the aqueous oxidation of the Si-H bond of Si(OSiH3)3-H (a cluster model of silicon's native oxide) by H2O2 with NH3, 3 further explicit waters, etchant at 1 mol/L, its parts already together, multistep oxidation | ωB97M-V/C-PCM//B3LYP-D4 (remark: this method missed its lab check; the change with temperature is unreliable) | log10 of the pseudo-first-order Eyring rate constant per bond in s⁻¹ at 80 °C and 1 mol/L preassociated etchant -2.5
gas-phase reaction Cu(hfac)2 → Cu(hfac) + hfac, hfac: hexafluoroacetylacetonato | ωB97M(2)//PBE0-D3(BJ) (remark: not checked against measurements) | BDE at 298 K 288.2 kJ mol⁻¹
amorphous Si3N4 surface with 4.3 NH2 nm⁻² and 4.3 NH nm⁻², reaction N-H* + MoO2Cl2 → N-MoO2Cl* + HCl at a full inhibitor layer of butanoic acid (bound by nPrCOOH + NH2* → C4H7O2* + NH3; 4.3 per nm²), less one molecule per cell,, A = 1.16 nm² per cell | rev-vdW-DF2//r2SCAN+rVV10 (remark: not checked against measurements; its edge-sharing tetrahedra may be unusually reactive; one patch of a glass that a learned potential made; the slab has a lower form) | transition-state energy referenced to the reactants at infinite separation 0.70 eV | barrier height measured from the adsorbed state 1.36 eV | energy of the adsorbed products relative to the separated reactants 0.44 eV | overall reaction energy, separated reactants to separated products 0.65 eV
amorphous InGaZnO4 of low density (5.53 g/cm³), O atom (neighbours Zn at 1.96 Å (which has 4 O), Zn at 2.05 Å (4 O), In at 2.19 Å (6 O), In at 2.51 Å (5 O); 3.38 Å from the defect) at an O vacancy (charge +1; the missing O was bonded to 3 In; nearest metals In at 1.9 Å, In at 2.0 Å, In at 2.6 Å, Ga at 2.9 Å and In at 3.1 Å) | HSE06 on r2SCAN geometries (remark: a learned potential made the glass; this form is never the stable one in HSE06) | integrated s spin density within the atom's PAW sphere 0.008 electrons | l = 1 projected spin population in the atom's PAW augmentation sphere 0.071 electrons
B2 MgAg in Pm-3m | DFT (PBEsol) (remark: not checked against measurements) | ballistic conductance per unit area across the (001) plane 0.806 ×10¹⁵ S/m² | ballistic conductance per unit area across the (110) plane 0.814 ×10¹⁵ S/m² | ballistic conductance per unit area across the (111) plane 0.864 ×10¹⁵ S/m² | average Sharvin conductance per unit area over all plane orientations 0.826 ×10¹⁵ S/m²
amorphous Al2O3 surface with an OH density of 7.2 nm⁻², reaction OH* + AcOH → OAc* + H2O (AcOH = acetic acid), A = 1.11 nm² per cell | rev-vdW-DF2//r2SCAN+rVV10 (remark: r2SCAN+rVV10 missed its lab check on barriers; includes a surface proton's move; one patch of a glass that a learned potential made; the slab has a lower form) | barrier height measured from the adsorbed state 0.53 eV
CuI + SiH4 → Cu(SiH3) + HI (silylation, gas phase) | PBE0-D3(BJ)//ωB97X-D3(BJ) (remark: not checked against measurements) | enthalpy of reaction at 298 K 98.7 kJ mol⁻¹
SiMe2(NMe2)2 adsorbed on bare bixbyite In2O3(111), associative (non-dissociative) adsorption at 0.56 nm⁻² | r2SCAN+rVV10 | slab deformation energy 0.26 eV | deformation energy of the adsorbate 0.82 eV | adsorbate-slab interaction energy, excluding deformation energies -2.94 eV | nonlocal correlation contribution to the adsorption energy (dispersion) -0.81 eV
amorphous 4:2:3 indium-gallium-zinc oxide, O atom (bonded to 2 In and 1 Ga; 2.91 Å from the defect) at an O vacancy holding one H (charge -1; as H on metal; the missing O was bonded to 2 In and 2 Ga; nearest metals In at 1.5 Å, Zn at 1.7 Å, In at 2.3 Å, Ga at 2.8 Å and Ga at 3.7 Å) | LAK on r2SCAN geometries (remark: such values missed their lab check; a learned potential made the glass; metals trap two of the electrons, and in HSE06 such forms are almost never as stable as charge +1) | C_Q (e²qQ/h) of ¹⁷O 4.47 MHz
gaseous MgEt2, name: diethylmagnesium | ωB97M-V without VV10//ωB97X-D3(BJ) (remark: not checked against measurements) | static isotropic electronic polarizability α_iso 12.2 Å³
gaseous InMe2(NEtMe), name: (ethylmethylamido)dimethylindium | r2SCAN-D4//ωB97X-D3(BJ) (remark: not checked against measurements) | IP_vert 7.20 eV | adiabatic IP 6.64 eV | adiabatic electron affinity (EA_a) 0.47 eV | negative-ion vertical detachment energy 1.10 eV
MoO(OH)Br2* dissociation to MoOBr2* + OH* on β-Mo2N(001) (Mo/N termination) | harmonic transition-state theory on optB88-vdW//rev-vdW-DF2 (remark: the same calculation in rev-vdW-DF2 missed its lab check on barriers) | lg(k_fwd/s⁻¹) at 200 °C 3.0 | lg(k_fwd/s⁻¹) at 300 °C 4.8 | lg(k_fwd/s⁻¹) at 400 °C 6.1 | log10 of the reverse rate constant in s⁻¹ at 300 °C, per site at unit coverages 11.8
amorphous 1:3:2 indium-gallium-zinc oxide, Zn atom (neighbours O at 1.92, 1.92, 1.96 and 2.00 Å; nearest metal Zn at 2.80 Å; 2.57 Å from the defect) at an O vacancy (charge +1; the missing O was bonded to 2 In, 1 Ga and 1 Zn; nearest metals In at 1.7 Å, Ga at 1.8 Å, Zn at 2.6 Å, In at 2.6 Å and Ga at 3.7 Å) | LAK on r2SCAN geometries (remark: a learned potential made the glass; this form is never the stable one in HSE06) | integrated s spin density within the atom's PAW sphere -0.003 electrons | l = 1 projected spin population in the atom's PAW augmentation sphere -0.003 electrons | on-site d spin population (PAW sphere) 0.005 electrons
gas-phase dissociative ionization e⁻ + Hf(NMe2) → Hf + NMe2⁺ + 2 e⁻ | ωB97M-V//ωB97X-D3(BJ) (remark: not checked against measurements; an atom's spin-orbit lowering may be too small; a ground state's spin is unsure; the ion is taken intact, though it has a lower isomer) | 0 K thermochemical threshold energy 12.69 eV
polar orthorhombic (Pca21) HfO2 with Al on 6.25% of the cation sites and V on 6.25% of the cation sites, stress-free, one quasi-random Hf28Al2V2O64 cell | HSE06 hybrid DFT (remark: not checked against measurements; the polar phase is strongly distorted; uncertain, as one strain is very soft) | polycrystalline bulk modulus in the Hill approximation 117 GPa | shear modulus G (VRH) 57 GPa
dimerized Si(100)-(2×1) surface saturated with one H atom per dimer atom, reaction PH2(tBu) → PH2* + tBu* (opening one of the surface's Si-Si bonds; PH2(tBu) = (tert-butyl)phosphine), A = 1.18 nm², P = 10 Pa | transition-state theory on HSE06-D3(BJ)//r2SCAN+rVV10 (remark: r2SCAN+rVV10 missed its lab check on sticking probabilities; with estimated vibrations) | log k (base 10, k in s⁻¹) for the surface reaction from the adsorbed state at 250 °C -8.2